{"compound": "AlB3As2P2", "space_group": "Fmm2", "method": "RPA@r2SCAN", "ΔE_mix vs. P-4m2 B2AsP and P-4m2 Al2AsP [meV/atom]": 191.2}